Calculated properties

Crystal  Space group  Case  Theory  Remark  Result
Cr4CoGaS8  F-43m  P_S defect (next to 1 Co and 3 Cr), on 1 of 32 sublattice sites  r2SCAN  -  total spin magnetic moment of the cell 57 μ_B; maximum local spin moment 2.949 μ_B
HfSn3S8  Pm  neutral Va_Sn defect (site 1 of 3), supercell of 24 atoms  rVV10  doubtful  total spin magnetic moment of the cell 0.222 μ_B; maximum local spin moment 0.043 μ_B
K2NiF4-type Ca2SiO4  -  Ta_Ca defect, on 1 of 10 sublattice sites  r2SCAN  -  total spin magnetic moment of the cell 3 μ_B
Ga4Te2SeS  -  neutral Ga vacancy (site 6 of 8) in a sheet, 32-atom cell  r²SCAN+D3(BJ)  doubtful  total spin magnetic moment of the cell 0.333 μ_B; maximum local spin moment 0.081 μ_B
Mo2V2S5Se3  Pm  Sb substituting for V (next to 1 S and 5 Se), 1 in 4  r²SCAN+rVV10  doubtful  total spin magnetic moment of the cell 1.517 μ_B
Ca2CrTaO6  C2/m  Pb_Cr defect, on 1 of 4 sublattice sites  PBEsol+SOC  not the ground state; doubtful: the moment doesn't fit the electron count, so bands are partly filled on this k-mesh  total spin magnetic moment of the cell 9.101 μ_B; maximum local spin moment 2.717 μ_B; maximum on-site orbital magnetic moment (absolute value) 0.051 μ_B
YGaAl6N8  P-42m  neutral Cu_i defect, supercell of 32 atoms  AM05  doubtful  total spin magnetic moment of the cell 0.007 μ_B; maximum local spin moment 0.000 μ_B
rocksalt PbSe  Fm-3m  Pd_Pb defect, on 1 of 16 sublattice sites  optB88-vdW  doubtful: the moment doesn't fit the electron count, so bands are partly filled on this k-mesh  total spin magnetic moment of the cell 1.428 μ_B; maximum local spin moment 0.560 μ_B
MgCdTe2  R3m  Ga substituting for Mg (site 1 of 2), 1 in 8  TM  doubtful: the moment doesn't fit the electron count, so bands are partly filled on this k-mesh  total spin magnetic moment of the cell 0.556 μ_B; maximum local spin moment 0.137 μ_B
YNbO4  P2/c  neutral Nb_Y defect, supercell of 24 atoms  MVS  -  total spin magnetic moment of the cell 1.997 μ_B; maximum local spin moment 0.821 μ_B
Ba5Ta4O15  P-3m1  Nb substituting for Ba (site 1 of 3), 1 in 5  PBEsol  -  total spin magnetic moment of the cell 1 μ_B
MnHfF6  Fm-3m  Nb_Hf defect, on 1 of 4 sublattice sites  LDA  doubtful  total spin magnetic moment of the cell 19 μ_B; maximum local spin moment 4.449 μ_B
SrRu2O6  P-31m  Si substituting for O, 5.56% Si  GAM  doubtful: a missing or small moment may come from starting with too little spin, or none  total spin magnetic moment of the cell 0.000 μ_B; maximum local spin moment 0.001 μ_B
Mn2CoAl  F-43m  Cu substituting for Co, 25% Cu  r2SCAN  -  total spin magnetic moment of the cell 34 μ_B; maximum local spin moment 3.899 μ_B
rutile-type SiO2  -  As_Si defect, on 1 of 8 sublattice sites  r2SCAN  doubtful  total spin magnetic moment of the cell 0.500 μ_B; maximum local spin moment 0.140 μ_B
In2Al2AsSb3  Pm  neutral Va_In defect (next to 4 Sb), supercell of 32 atoms  r2SCAN  -  total spin magnetic moment of the cell 1 μ_B; maximum local spin moment 0.229 μ_B
fergusonite LuNbO4  C2/c  Pt_Lu defect, on 1 of 4 sublattice sites  PBEsol  -  total spin magnetic moment of the cell 1 μ_B; maximum local spin moment 0.485 μ_B
GeAs2Te4  R-3m  Mn_Te defect (3-fold site), on 1 of 16 sublattice sites  r²SCAN+rVV10  doubtful: the moment doesn't fit the electron count, so bands are partly filled on this k-mesh  total spin magnetic moment of the cell 3.593 μ_B; maximum local spin moment 4.083 μ_B
Tl2PbHfSe4  C2/c  neutral Pb-on-Tl antisite, 32-atom cell  MS0  doubtful: the moment doesn't fit the electron count, so bands are partly filled on this k-mesh  total spin magnetic moment of the cell 0.751 μ_B; maximum local spin moment 0.147 μ_B
InCrBF6  P1  O substituting for F (site 4 of 6), 16.7% O  PBEsol  -  total spin magnetic moment of the cell 3 μ_B; maximum local spin moment 2.550 μ_B
rhombohedral LaAlO3  R-3c  Ni substituting for Al, 25% Ni  LDA+U  -  total spin magnetic moment of the cell 1 μ_B; maximum local spin moment 1.194 μ_B
brownmillerite-type Ca2Al2O5  -  Co_Al defect (4-fold site), on 1 of 8 sublattice sites  PBEsol  -  total spin magnetic moment of the cell 4 μ_B; maximum local spin moment 2.635 μ_B
SrBi2O4  C2/m  Pd substituting for Bi (site 2 of 2), 1 in 8  LDA  -  total spin magnetic moment of the cell 0.999 μ_B; maximum local spin moment 0.396 μ_B
LaIrSbO6  P312  F_O defect, on 1 of 18 sublattice sites  HSE06  -  total spin magnetic moment of the cell 2 μ_B; maximum local spin moment 0.674 μ_B